According to DFT (r2SCAN), Ba2Bi3 (Immm) has a net magnetic moment of 0.00 μB/atom. According to PBE0, NaSr₇Mg₁₆O₂₄ (sodium strontium magnesium oxide) (#8) (remark: the magnetic order is undecided) has a net magnetic moment of 0.02 μB/atom. At the DFT (r2SCAN) level, TiPt8 (I4/mmm) shows a net magnetic moment of 0.00 μB/atom. At the r2SCAN+rVV10 level, CaCeGe₂ (calcium cerium germanide) (#63) (remark: the magnetic order is undecided) shows a net magnetic moment of 0.37 μB/atom. At the DFT (r2SCAN) level, MgAl₂O₄ (magnesium aluminum oxide) (#14) shows a net magnetic moment of 0.00 μB/atom. According to r2SCAN+rVV10, Ir₄Sn₅ intermetallic (#116) has a net magnetic moment of 0.00 μB/atom. At the r2SCAN+rVV10 level, ScAsTe (#62) shows a net magnetic moment of 0.00 μB/atom. According to r2SCAN+rVV10, Sr₂Ag₂Sn₃ intermetallic (#63) has a net magnetic moment of 0.00 μB/atom. According to HSEsol, Mg₈Cd₁₆OSe₁₅S₈ (#1) has a net magnetic moment of 0.00 μB/atom. According to r2SCAN+rVV10, Li₂MnBr₆ (lithium manganese bromide) (#148) has a net magnetic moment of 0.33 μB/atom. At the DFT (r2SCAN) level, Y4MgAg3 (Pmmm) shows a net magnetic moment of 0.00 μB/atom. According to DFT (r2SCAN), 4H-SnS₂ (#186) has a net magnetic moment of 0.00 μB/atom.